DFT results

alpha-Ti3C2Si, La_Ti defect (6-fold site), 5.56% La | r2SCAN | average DOS within approximately ±0.4 eV of the Fermi level: 0.311 states/eV per atom
Sc3Pd2Cu(110) slab (P4/mmm, no. 123), 9.2 Å film | r2SCAN+D3(BJ) (remark: doubtful) | average DOS within approximately ±0.2 eV of the Fermi level: 0.637 states/eV per atom
MnAl6Si2 (P-62m) | PBEsol | C33: 129.2 GPa | C44: 64.81 GPa | Poisson's ratio (Voigt–Reuss–Hill average): 0.260 | longitudinal sound speed in the polycrystalline material: 7.401 km s⁻¹ | polycrystalline transverse sound velocity: 4.214 km s⁻¹ | θD from elastic constants: 563.8 K
Y3Ta6ON11 (Cm, no. 8), middle pair | r2SCAN+rVV10+SOC (remark: doubtful: it includes the strain energy of another functional's geometry) | E(pair) − E(isolated defects): 0.015 eV
Au4In2Sb (P2_1/m, no. 11), In_i^{×} defect, 28-atom cell | LDA | average DOS within approximately ±0.4 eV of the Fermi level: 0.378 states/eV per atom
ordered Si0.5Ge0.5 (Cm, no. 8), Al_Si defect (next to 3 Ge and 1 Si), 1 in 18 | AM05 | computed largest gap near EF: 0.431 eV | computed occupied-unoccupied gap: 0.000 eV [measured: Si0.5Ge0.5 (alloy, amorphous): optical gap = 1.43 eV (film, hydrogenated a-Si,Ge:H, about 50 at.% Ge, magnetron sputtered, Tauc plot)]
LaThPt4Si4 (C2/m, no. 12), Pt_Si^{×} defect (site 2 of 2), 30-atom cell, from the pure elements | PBEsol | ΔEf: 0.3 eV
Sr3Cr2O8 (C2), (100) surface, 8.6 Å film | HSE06 | ionization energy: 4.9 eV